First-principles data

CaCu₂AsSb (P3m1, #156) by HSE06 → density of states within about 0.4 eV of the Fermi level 0.358 states/eV per atom
Ru4Cu3O12 (Im-3), S substituting for O, 1 in 24 by r2SCAN+D3(BJ)-ATM → density of states within about 0.4 eV of the Fermi level 0.657 states/eV per atom
ScInTe2 (R3m), neutral In vacancy, 28-atom cell, from the pure elements by MACE-MPA-0 (machine-learned potential) → defect formation energy 0.09 eV
HfZrSSe3 (Cm), sheet, 3 layers by LDA → electron affinity 5.51 eV
Sc4HfN4 (R-3m) by PBEsol → bulk modulus 164 GPa
Be4B (P4/nmm), (100) surface, 8.3 Å film by PET-OMAD-S (machine-learned potential) → surface energy 2.04 J/m²
cadmium germanium phosphide chalcopyrite, Na substitutional on Cd (Na_Cd), 1/10 substitution by HSE06 (remark: doubtful: it includes the strain energy of another functional's geometry) → substitution energy 1.42 eV
Ba5V5O14 (P-3m1) by r2SCAN → largest spin moment on one atom 1.769 μB
MnTe₂S₆ (C2/m, #12), neutral Mn antisite on the Te site (Mn_Te), calculated in a cell of 27 atoms by r2SCAN+rVV10 → net spin moment of the cell 12 μB, largest spin moment on one atom 3.212 μB
AsSeCl (C2/m, #12), atomically thin sheet, 3 monolayers by rVV10 → hole mass (harmonic mean over directions) 0.645 m_e
Cd2SnSe4 (I-42m), Sb substituting for Se, 1 in 20 by HSEsol → calculated widest gap near the Fermi level 1.035 eV, calculated gap between filled and empty levels 1.035 eV, net spin moment of the cell 1 μB, largest spin moment on one atom 0.372 μB
Ti₂RuRh (Fm-3m, #225), neutral H interstitial (Hᵢ), calculated in a cell of 32 atoms by LDA → density of states within about 0.4 eV of the Fermi level 0.909 states/eV per atom
La2Ag3Cu (Pmm2) by PBEsol → bulk modulus 66 GPa
Ti₂WMoTe₈ (P-6m2, #187), Ta substitutional on W (Ta_W), 1/4 substitution by r2SCAN+rVV10 → density of states within about 0.4 eV of the Fermi level 0.387 states/eV per atom
K2AgAuS2 (C2/m), (010) surface, 12.6 Å film by HSE06 → ionization potential 5.20 eV
GeTe₃ (P4/mmm, #123) by r2SCAN → density of states within about 0.4 eV of the Fermi level 0.389 states/eV per atom
CaScPt₂Al(100) slab (I-4m2, #119), 8.3 Å thick layer by r2SCAN → surface energy 1.19 J/m²
Ba₂P₇I (P2₁/m, #11), neutral vacant Ba site (Va_Ba) (next to 1 I and 10 P), calculated in a cell of 40 atoms by MN15 (remark: doubtful: a hybrid seldom loses a moment, so this one has probably kept a false state from its start) → calculated widest gap near the Fermi level 2.193 eV, net spin moment of the cell 0.000 μB, largest spin moment on one atom 0.000 μB
Fe₆Ge₂P(10-10) slab (P-62m, #189), 10.9 Å thick layer by HSE06 → net moment 1.71 μB per atom
Ba₂Sr₄N₃H₃ (C2/m, #12) by HSE06 → mean distance from Ba to its 6 nearest neighbours 2.830 Å, mean distance from Sr to its 6 nearest neighbours 2.726 Å
Y₂NiIn, thin film exposing the (110) face, ≈7-Å-thick layer with the outermost In substituted by Al, indices in the ordered crystal's lattice basis by r2SCAN → calculated band gap 0.00 eV
titanium digermanide, thin film exposing the (0001) face, around 11 angstroms thick, outermost titanium swapped out for vanadium by r2SCAN (remark: doubtful) → work function 4.39 eV
LiLa2FeO6 (R-3), Ge substituting for Fe, 1 in 4 by N12 (remark: not the ground state) → net spin moment of the cell 10 μB, largest spin moment on one atom 2.147 μB
Cu₄Al₃GaO₈ (C2/m, #12) by WC (remark: doubtful: it includes the strain energy of another functional's geometry) → energy of mixing from CuAlO2 and CuGaO2 in the P63/mmc structure 6.633 meV/atom
TaWO₄ (Cm, #8), atomically thin sheet, 2 monolayers by optB88-vdW (remark: doubtful) → work function 7.42 eV
Cu3AlS4 (I-42m) by HSEsol → density of states within about 0.4 eV of the Fermi level 0.499 states/eV per atom
Mg₄La₂IrCu (Amm2, #38), neutral O interstitial (Oᵢ), calculated in a cell of 24 atoms by N12 → density of states within about 0.4 eV of the Fermi level 0.596 states/eV per atom
Ni2SiO4 (Fd-3m), Cl substituting for O, 1 in 16 by r2SCAN → net spin moment of the cell 15 μB, largest spin moment on one atom 1.659 μB
BaSrBiSbO₆ (R3, #146), La substitutional on Ba (La_Ba), 1/4 substitution by LDA (remark: doubtful: it includes the strain energy of another functional's geometry) → substitution energy -0.15 eV
SrCa₂YPd (P4/mmm, #123), neutral Sr self-interstitial (Srᵢ), calculated in a cell of 30 atoms by r2SCAN → density of states within about 0.4 eV of the Fermi level 0.979 states/eV per atom
Y₃AgAl₃Ge₂ (P-62m, #189) by PBEsol → density of states within about 0.2 eV of the Fermi level 0.450 states/eV per atom, shear modulus (Hill average) 51.41 GPa, Young's modulus (Hill average) 129.2 GPa, elastic constant C11 135.7 GPa, elastic constant C12 64.07 GPa, elastic constant C13 58.29 GPa
Sc₅RhPd₄ (P4/mmm, #123), neutral Sc antisite on the Pd site (Sc_Pd) (14-fold site), calculated in a cell of 40 atoms by r2SCAN+SOC → density of states within about 0.4 eV of the Fermi level 0.685 states/eV per atom